Computed values

gas-phase dissociation NbCl4(NHMe) → NbCl4 + NHMe | r2SCAN-D4//ωB97X-D3(BJ) (remark: not checked against measurements) | D_0: 2.61 eV
W + NO dissociation channel of the isolated W(NO) molecule | ωB97M-V//ωB97X-D3(BJ) (remark: not checked against measurements; a ground state's spin is unsure; spin-contaminated) | D_0: 2.68 eV
gas-phase dissociation GaBr3(SMe2) → GaBr3 + Me2S | ωB97M-V//ωB97X-D3(BJ) (remark: not checked against measurements) | D_0: 1.10 eV
gas-phase dissociation SnEtCl2 → SnEtCl + Cl | B2GP-PLYP-D3(BJ)//ωB97X-D3(BJ) (remark: not checked against measurements) | D_0: 2.56 eV
gas-phase dissociation Ge(vinyl)3 → Ge(vinyl)2 + C2H3 | B2GP-PLYP-D3(BJ)//ωB97X-D3(BJ) (remark: not checked against measurements) | D_0: 2.29 eV
cleavage of the NH–H bond in gas-phase NH$_{2}$ | r2SCAN-D4//ωB97X-D3(BJ) (remark: not checked against measurements) | D_0: 3.96 eV
gas-phase dissociation TeMe(SMe) → Te(SMe) + CH3 | r2SCAN-D4//ωB97X-D3(BJ) (remark: not checked against measurements) | D_0: 1.89 eV
gas-phase dissociation GaMe(NMe3) → GaMe + NMe3 | PBE0-D3(BJ)//ωB97X-D3(BJ) (remark: not checked against measurements) | D_0: 0.48 eV
gas-phase dissociation Ta(NtBu)(NMe2) → Ta(NtBu) + NMe2 | ωB97M-V//ωB97X-D3(BJ) (remark: not checked against measurements) | D_0: 3.66 eV
the gas-phase dissociation iPr → CMe2 + H, parent molecule: isopropyl radical | r2SCAN-D4//ωB97X-D3(BJ) (remark: not checked against measurements; a ground state's spin is unsure) | D_0: 4.61 eV
cleavage of the GeHBr–H bond in gas-phase GeH$_{2}$Br | PBE0-D3(BJ)//ωB97X-D3(BJ) (remark: not checked against measurements) | D_0: 1.92 eV
cleavage of the SnH$_{2}$F–H bond in gas-phase SnH$_{3}$F | ωB97M-V//ωB97X-D3(BJ) (remark: not checked against measurements) | D_0: 3.17 eV
the gas-phase dissociation AlMe2(OPh) → AlMe(OPh) + CH3 | PBE0-D3(BJ)//ωB97X-D3(BJ) (remark: not checked against measurements) | D_0: 3.41 eV
cleavage of the YCl$_{2}$(PH$_{3}$)–Cl bond in gas-phase YCl$_{3}$(PH$_{3}$) | PBE0-D3(BJ)//ωB97X-D3(BJ) (remark: not checked against measurements) | D_0: 5.58 eV
gas-phase dissociation MoF5(NHtBu) → MoF4(NHtBu) + F | r2SCAN-D4//ωB97X-D3(BJ) (remark: not checked against measurements) | D_0: 3.66 eV
gas-phase dissociation SiHMe3 → SiMe3 + H | CCSD(T)//ωB97X-D3(BJ) (remark: not checked against measurements) | D_0: 4.01 eV
cleavage of the SiF$_{3}$–OCH$_{2}$CF$_{3}$ bond in gas-phase SiF$_{3}$(OCH$_{2}$CF$_{3}$) | B2GP-PLYP-D3(BJ)//ωB97X-D3(BJ) (remark: not checked against measurements) | D_0: 5.37 eV
the gas-phase dissociation CrOCl → CrO + Cl | CCSD(T)//ωB97X-D3(BJ) (remark: not checked against measurements; some of this molecule's thresholds have a large triples correction) | D_0: 4.50 eV
the gas-phase dissociation TaClBr4 → TaClBr3 + Br | B2GP-PLYP-D3(BJ)//ωB97X-D3(BJ) (remark: not checked against measurements) | D_0: 3.06 eV
the gas-phase dissociation CFClBrI → CFBrI + Cl | CCSD(T)//ωB97X-D3(BJ) (remark: not checked against measurements) | D_0: 3.13 eV
the gas-phase dissociation ReO → Re + O | B2GP-PLYP-D3(BJ)//ωB97X-D3(BJ) (remark: not checked against measurements; a ground state's spin is unsure; lacks the spin-orbit correction) | D_0: 5.08 eV
cleavage of the AuCl–NH$_{3}$ bond in gas-phase AuCl(NH$_{3}$) | CCSD(T)//ωB97X-D3(BJ) (remark: not checked against measurements) | D_0: 2.00 eV
the gas-phase dissociation BCl2(OEt) → BCl2 + OEt | CCSD(T)//ωB97X-D3(BJ) (remark: not checked against measurements; a structure keeps a stray imaginary mode) | D_0: 5.87 eV
cleavage of the AsF–Br bond in gas-phase AsFBr | CCSD(T)//ωB97X-D3(BJ) (remark: not checked against measurements) | D_0: 2.63 eV
the gas-phase dissociation GaCl2(AsH3) → GaCl2 + AsH3 | PBE0-D3(BJ)//ωB97X-D3(BJ) (remark: not checked against measurements) | D_0: 0.40 eV
the gas-phase dissociation borazine → H5B3N3 (SMILES [B]1NBNBN1) + H | CCSD(T)//ωB97X-D3(BJ) (remark: not checked against measurements) | D_0: 4.60 eV
cleavage of the InBr$_{2}$–I bond in gas-phase InBr$_{2}$I | PBE0-D3(BJ)//ωB97X-D3(BJ) (remark: not checked against measurements) | D_0: 2.57 eV
the gas-phase dissociation nBuOH → nBu + OH, parent molecule: 1-butanol | CCSD(T)//ωB97X-D3(BJ) (remark: not checked against measurements) | D_0: 3.97 eV
gas-phase dissociation RuCpCl(CO) → RuCl(CO) + Cp | PBE0-D3(BJ)//ωB97X-D3(BJ) (remark: not checked against measurements; a ground state's spin is unsure) | D_0: 3.91 eV
gas-phase dissociation InF3(py) → InF3 + pyridine, py: pyridine | ωB97M-V//ωB97X-D3(BJ) (remark: not checked against measurements) | D_0: 1.59 eV
gas-phase dissociation EtNH2 → NHEt + H, parent molecule: ethylamine | B2GP-PLYP-D3(BJ)//ωB97X-D3(BJ) (remark: not checked against measurements) | D_0: 4.12 eV
the gas-phase dissociation LaCl2I → LaCl2 + I | r2SCAN-D4//ωB97X-D3(BJ) (remark: not checked against measurements; includes a large, rough spin-orbit shift) | D_0: 3.82 eV